First-principles data

At the DD-PBE0 on HSE06 geometries level, the Cr_Ga defect in monoclinic Ga2O3 (charge +1, spin 1, on the Ga site with 6 O at a mean 2.00 Å, about Cs symmetry, nucleus: O with 1 Cr at 1.85 Å and 2 Ga at 1.89 Å, 1.85 Å from the atom with the most spin) shows an isotropic ¹⁷O hyperfine coupling a of 7.33 MHz, an axial ¹⁷O hyperfine coupling b (A∥ = a + 2b) of 5.02 MHz, a quadrupole coupling eQVzz/h of ¹⁷O of 3.89 MHz and a net spin on the atom (in its Voronoi cell) of -0.048 electrons.

According to hybrid DFT (HSE06), the Mo_i defect in monoclinic HfO2 (charge +3, spin 1/2, about C1 symmetry, nucleus: O with 3 Hf at 2.12 to 2.38 Å and 1 Mo at 2.15 Å, 2.15 Å from the atom with the most spin) has an isotropic ¹⁷O hyperfine coupling a of -0.54 MHz, an axial ¹⁷O hyperfine coupling b (A∥ = a + 2b) of -3.63 MHz, a quadrupole coupling eQVzz/h of ¹⁷O of -3.91 MHz, a field-gradient asymmetry η of 0.79, a net spin on the atom (in its Voronoi cell) of 0.022 electrons and a net p spin on the atom (in its PAW sphere) of 0.008 electrons.